We ran r²SCAN on Cs₂TlAs (P2₁/m) (remark: doubtful: the gap is so narrow that the bands may be inverted) and found that its directionally averaged hole effective mass (harmonic mean) is 0.639 m₀.

We ran r2SCAN+D3(BJ) on CdSbO₂F (P2₁/m) and found that its directionally averaged hole effective mass (harmonic mean) is 0.871 m₀.

We ran r²SCAN on Cs₃Rb₂CuBiSb (R3m) (remark: doubtful) and found that its directionally averaged hole effective mass (harmonic mean) is 1.164 m₀.

We ran DFT-LDA on a nanosheet of Zr₂Pt₃Se₁₀ (C2/m) (1-layer) and found that its directionally averaged hole effective mass (harmonic mean) is 0.228 m₀.

When ordered In₀.₂Al₀.₈Sb (I-4m2) is calculated with revTPSS, the directionally averaged hole effective mass (harmonic mean) is 0.173 m₀.

When GaPbIO₆ (P312) is calculated with r2SCAN+rVV10, the directionally averaged hole effective mass (harmonic mean) is 0.640 m₀.

We ran r2SCAN-L on ordered Ga₀.₂Al₀.₈As₀.₆Sb₀.₄ (I-4m2) and found that its directionally averaged hole effective mass (harmonic mean) is 0.210 m₀.

We ran GGA-PBEsol on Rb₃TlLa₂In₂O₈ (C2/m) and found that its directionally averaged hole effective mass (harmonic mean) is 0.875 m₀.

We ran LAK on Cu₃Sc₂InO₆ (C2/m) (remark: doubtful) and found that its directionally averaged hole effective mass (harmonic mean) is 2.639 m₀.

When Cs2PdTe2 (Pbam) is calculated with GGA-PBEsol, the directionally averaged hole effective mass (harmonic mean) is 1.679 m₀, the arithmetic mean of the Voigt and Reuss shear moduli is 6.44 GPa, the Hill-averaged Young's modulus is 17.66 GPa, the isotropic Poisson ratio (VRH) is 0.372, the speed of sound (longitudinal, polycrystalline) is 2.353 km/s and the polycrystalline transverse sound velocity is 1.063 km/s.

When ordered MoS₀.₅SeTe₀.₅ (Cm) is calculated with MGGAC, the directionally averaged hole effective mass (harmonic mean) is 1.165 m₀.

When SbAsP₆ (R3) is calculated with DFT-LDA, the directionally averaged hole effective mass (harmonic mean) is 0.354 m₀, the arithmetic mean of the Voigt and Reuss shear moduli is 18.27 GPa, the Hill-averaged Young's modulus is 48.24 GPa, the second-order elastic constant C11 is 77.93 GPa, the second-order elastic constant C12 is 39.90 GPa and the second-order elastic constant C13 is 33.68 GPa.